DFT results

1. (10-10)-oriented Nb2AlC MAX phase surface, film thickness 8.1 Å: DFT (PBE) E_surf 2.78 J/m^2